Computed values

Task: estimate the r2SCAN meta-GGA result for an As(Si) center in Co3Si in P63/mmc, hexagonal (1 in every 6 substituted).
Answer: lattice constant a 4.910 Å, lattice constant c 3.920 Å, mean distance from the doped site to its 12 nearest neighbours 2.458 Å and change in volume per atom 1.027 %

Task: estimate the r2SCAN meta-GGA result for a Fe(Ti) center in half-Heusler TiPtGe (1 in every 8 substituted).
Answer: lattice constant a 5.944 Å, mean distance from the doped site to its 4 nearest neighbours 2.581 Å and change in volume per atom -0.175 %

Task: estimate the r2SCAN meta-GGA result for Ru substituting for Ti in L12 TiAl3 in Pm-3m (11.1% Ru).
Answer: lattice constant a 3.946 Å, mean distance from the doped site to its 12 nearest neighbours 2.737 Å and change in volume per atom -0.755 %

Task: estimate the HSE06+D3 result for Ga8Se3S5 in P3m1, trigonal.
Answer: lattice constant a 3.646 Å and lattice constant c 32.06 Å

Task: estimate the r2SCAN meta-GGA result for a La(Th) center in Th2Al2C3 in Pnnm, orthorhombic (1 in every 8 substituted).
Answer: lattice constant a 5.433 Å, lattice constant b 11.65 Å, lattice constant c 3.520 Å, mean distance from the doped site to its 6 nearest neighbours 2.738 Å and change in volume per atom 0.737 %

Q: What does r2SCAN meta-GGA give for a freestanding sheet of InSiTe3?
A: The lattice constant a is 7.119 Å and the height between the outermost atoms is 3.775 Å.

Task: estimate the r2SCAN meta-GGA result for Sc4Pt2CuCd in C2/m, monoclinic.
Answer: lattice constant a 8.130 Å, lattice constant b 4.701 Å, lattice constant c 8.121 Å, density 8.453 g/cm³, mean distance to the nearest neighbour 2.803 Å and mean distance from Cd to its 8 nearest neighbours 2.940 Å

Q: What does r2SCAN meta-GGA give for a Ga(Si) center in β-Sr2SiO4 (1 in every 4 substituted)?
A: The lattice constant a is 5.742 Å, the lattice constant b is 7.164 Å, the lattice constant c is 11.12 Å, the mean distance from the doped site to its 4 nearest neighbours is 1.841 Å and the change in volume per atom is 3.051 %.

Task: estimate the r2SCAN meta-GGA result for PtRh2S4 in I41/amd, tetragonal.
Answer: lattice constant a 6.977 Å and lattice constant c 9.865 Å

Q: What does r2SCAN meta-GGA give for Ca2Ag6Zn in P-3m1, trigonal?
A: The lattice constant a is 5.884 Å and the lattice constant c is 6.163 Å.

Q: What does r2SCAN meta-GGA give for a Cl(N) center in zinc-blende GaN in F-43m, cubic (1 in every 16 substituted)?
A: The lattice constant a is 4.581 Å, the mean distance from the doped site to its 4 nearest neighbours is 2.465 Å and the change in volume per atom is 5.635 %.

Task: estimate the r2SCAN meta-GGA result for Ti4CoCu3 in I4mm.
Answer: lattice constant a 4.313 Å, lattice constant c 11.90 Å, density 6.615 g/cm³, mean distance to the nearest neighbour 2.523 Å and shortest distance between two atoms 2.493 Å

Task: estimate the HSE06 hybrid DFT result for BaSnF6 in Fm-3m, cubic.
Answer: lattice constant a 9.119 Å, density 3.241 g/cm³, mean distance to the nearest neighbour 2.051 Å and shortest distance between two atoms 1.975 Å

Task: estimate the r2SCAN meta-GGA result for Ta3NbC2N2 in P3m1, trigonal.
Answer: lattice constant a 3.259 Å and lattice constant c 11.77 Å

Q: What does r2SCAN meta-GGA give for MgScGa in Pnma, orthorhombic?
A: The lattice constant a is 6.826 Å, the lattice constant b is 4.260 Å, the lattice constant c is 8.257 Å, the density is 3.845 g/cm³, the mean distance to the nearest neighbour is 2.755 Å and the shortest distance between two atoms is 2.702 Å.

When AgGaS2 (I-42d) is measured, a = 5.755 Å.
Q: What does r2SCAN meta-GGA give for tetragonal AgGaS2?
A: The lattice constant a is 5.752 Å and the lattice constant c is 10.40 Å.

Task: estimate the r2SCAN meta-GGA result for a freestanding sheet of Sb4Se3Te3.
Answer: lattice constant a 4.165 Å, lattice constant b 7.212 Å and height between the outermost atoms 7.151 Å

Task: estimate the r2SCAN meta-GGA result for a Sb(Cu) center (site 2 of 2) in BaCu3O4 in Cmmm, orthorhombic (1 in every 12 substituted).
Answer: lattice constant a 5.523 Å, lattice constant b 11.08 Å, lattice constant c 3.979 Å, mean distance from the doped site to its 4 nearest neighbours 2.067 Å and change in volume per atom 1.812 %

Q: What does r2SCAN meta-GGA give for Co3Al2Si in P4/mmm, tetragonal?
A: The lattice constant a is 2.791 Å and the lattice constant c is 8.492 Å.

Q: What does r2SCAN meta-GGA give for Ti4AuAg in P4/mmm?
A: The lattice constant a is 2.982 Å, the lattice constant c is 11.50 Å, the density is 8.058 g/cm³, the mean distance to the nearest neighbour is 2.828 Å and the mean distance from Ti to its 12 nearest neighbours is 2.887 Å.

Task: estimate the r2SCAN meta-GGA result for a Na(La) center in delafossite LaCuO2 (1 in every 8 substituted).
Answer: lattice constant a 3.830 Å, lattice constant c 17.02 Å, mean distance from the doped site to its 6 nearest neighbours 2.572 Å and change in volume per atom -0.399 %

Task: estimate the r2SCAN meta-GGA result for Mg3Zn8Al in R3m.
Answer: lattice constant a 5.132 Å and lattice constant c 24.99 Å

Q: What does HSE06 hybrid DFT give for an As(N) center in P4N3Cl11 in R3, rhombohedral (1 in every 6 substituted)?
A: The lattice constant a is 10.89 Å, the mean distance from the doped site to its 2 nearest neighbours is 2.228 Å and the change in volume per atom is 9.190 %.

Q: What does r2SCAN meta-GGA give for Sr3Bi2 in R-3?
A: The lattice constant a is 9.934 Å and the lattice constant c is 21.31 Å.

Q: What does r2SCAN meta-GGA give for a Pt(Pd) center (6-fold site) in La6Pd13Zn4 in Im-3m, cubic (1 in every 26 substituted)?
A: The lattice constant a is 9.712 Å, the mean distance from the doped site to its 6 nearest neighbours is 2.944 Å and the change in volume per atom is -0.031 %.

Q: What does r2SCAN meta-GGA give for LaNiAl in P21/c, monoclinic?
A: The lattice constant a is 5.955 Å, the lattice constant b is 6.453 Å and the lattice constant c is 8.182 Å.

Q: What does r2SCAN meta-GGA give for Mg substituting for Zn in CaZn2GaAl in I-4m2 (1 in 10)?
A: The lattice constant a is 4.104 Å, the lattice constant c is 11.39 Å, the mean distance from the doped site to its 5 nearest neighbours is 2.689 Å and the change in volume per atom is 2.219 %.

Q: What does HSE06 hybrid DFT give for a Bi(Ge) center (site 3 of 3) in Ca5Ge3O11 in P-1, triclinic (1 in every 6 substituted)?
A: The lattice constant a is 6.992 Å, the lattice constant b is 7.071 Å, the lattice constant c is 11.05 Å, the mean distance from the doped site to its 4 nearest neighbours is 2.103 Å and the change in volume per atom is 1.408 %.

Task: estimate the r2SCAN meta-GGA result for a Ti(Hf) center in HfTaC2 in R-3m, rhombohedral (1 in every 7 substituted).
Answer: lattice constant a 3.195 Å, lattice constant c 15.73 Å, mean distance from the doped site to its 6 nearest neighbours 2.254 Å and change in volume per atom -1.117 %

Q: What does r2SCAN meta-GGA give for Sn substituting for Al (site 5 of 6) in Al3P2As in Pm (1 in 12)?
A: The lattice constant a is 6.840 Å, the lattice constant b is 3.935 Å, the lattice constant c is 9.677 Å, the mean distance from the doped site to its 4 nearest neighbours is 2.584 Å and the change in volume per atom is 1.898 %.

Task: estimate the r2SCAN meta-GGA result for Al substituting for Zn in BaAuZn2Si in I4mm (1 in 10).
Answer: lattice constant a 4.411 Å, lattice constant c 11.03 Å, mean distance from the doped site to its 4 nearest neighbours 2.603 Å and change in volume per atom 0.274 %

Task: estimate the DFT (PBEsol) result for Mg substituting for Mn in AgMnSe2 in R3m (1 in 7) (remark: not the ground state).
Answer: lattice constant a 3.722 Å, lattice constant c 20.74 Å, mean distance from the doped site to its 6 nearest neighbours 2.686 Å and change in volume per atom 1.410 %